ZrTiPt₂Si₂ (P4̄m2), (001) in-plane biaxial strain of -4.5%, no out-of-plane cell relaxation by LAK → elastic strain energy 94.42 meV atom⁻¹, half-trace of the in-plane stress tensor (compression negative) -20.30 GPa
FeGa (P6/mmm) by PBEsol+DMFT → maximum long-time d-shell magnetic moment in the paramagnetic phase 1.478 μ_B, max. d-shell μ_inst 2.167 μ_B, m*/m_band 3.865
MgCdZn2O4 (I-4m2), +3% biaxial strain in the (001) plane, other dimensions held by r2SCAN meta-GGA → average nearest-neighbour interatomic distance 2.125 Å, d_min(Cd–first shell) 2.285 Å, distance from Cd to its farthest first-shell neighbor 2.316 Å
Ag2InAlTe2Se2 (P1) by evGW0@PBEsol → calculated band gap 1.3 eV
NaLa₂TaS₄O₂ (P1) by MACE-MPA-0+D3(BJ) (machine-learned potential) (remark: doubtful) → Debye temperature derived from elastic moduli 268.8 K
Cu₂Si (Fm3̄m) by DFT-LDA → frequency of the lowest Γ-point optical mode (negative values denote imaginary frequencies) 172.1 cm^-1
NiCu₂Ag₂ (Cm) by PET-OMat-S (machine-learned potential) → G_VRH 29.16 GPa, Young's modulus (Voigt–Reuss–Hill average) 81.17 GPa, highest zone-center phonon frequency of the computed cell 205.0 cm^-1, energy of mixing ΔE_mix (reference states: NiCu₄ and NiAg₄, both in space group I4/m) 72.06 meV atom⁻¹, Poisson's ratio (Hill) 0.392, longitudinal sound speed in the polycrystalline material 4.137 km/s
Pb₂Mg₂S₃Se (R3̄m) by PET-OMAD-S (machine-learned potential) → E_form -1.0 eV/atom
Cs4Cd2SnSi (Amm2) by LC-ωPBE+SOC → calculated minimum vertical band gap 4.158 eV, G_VRH 5.79 GPa, Young's modulus (Voigt–Reuss–Hill average) 15.32 GPa, Poisson's ratio (Hill) 0.322, longitudinal sound speed in the polycrystalline material 2.251 km/s, transverse wave speed c_T in a polycrystalline solid 1.153 km/s
LaPtGe (Fdd2) by optB86b-vdW → electronic DOS in a window of about ±0.4 eV centered on the Fermi energy 0.676 states/eV per atom
TiSnPtSe₆ (P3m1) by r2SCAN+D3(BJ) → mean atomic volume 23 Å3/atom
RbSnSb (R3m) by PET-MAD-S 1.6 (machine-learned potential) → incompressibility 24 GPa
ZrSi₂ (Cmcm), -1.5% uniaxial deformation along [100] by HSE06 hybrid DFT → calculated band gap 0.0 eV; vs experiment: unstrained ZrSi2 (Cmcm): band gap 0 eV (metallic, no gap)
MgPt₄PdSb (P4/mmm) by DFT (PBEsol) → frequency of the lowest Γ-point optical mode (negative values denote imaginary frequencies) 72.81 cm^-1, basal-plane resistivity due to electron-phonon scattering at 300 K 10.99 uOhm cm, phonon resistivity ρ_ph parallel to c at T = 300 K 10.61 uOhm cm, λ_ep 0.194, electronic mean free path at T = 300 K 15.86 nm
BiSb3Te6 (Pm) by r2SCAN+D3(BJ) → E_form -0.2 eV/atom
cubic perovskite CaNbO₃ by MACE-MPA-0 (machine-learned potential) → frequency of the lowest Γ-point optical mode (negative values denote imaginary frequencies) -137.8 cm^-1